| Formula | Space group | Method | Calculated band gap [eV] | experimental value |
|---|---|---|---|---|
| rock-salt SrO | Fm-3m | QSGW | 6.5 | band gap = 6.0 eV (NaCl type, approximate) |